Computed values

Compound	Space group	Functional	Volume [Å³ per atom]
beta-O	R-3m, No. 166	r²SCAN+rVV10	15.5